| Formula | Symmetry | Case | Theory | Result |
|---|---|---|---|---|
| orthorhombic ordered Ga<sub>0.2</sub>Al<sub>0.8</sub>As | Imm2 | - | AM05 | hole mass (harmonic mean over directions) 0.192 m_e |
| ilmenite-type ZnGeO<sub>3</sub>(11-20) slab | - | 5.0 Å slab | vdW-DF | electron affinity 4.82 eV |
| rhombohedral Li<sub>4</sub>CdP<sub>2</sub> | R-3m | - | PBE | volume 19.2 Å³ per atom |
| monoclinic CuAg<sub>2</sub>TeS<sub>3</sub>I | Cm | - | PBEsol | volume 23.8 Å³ per atom |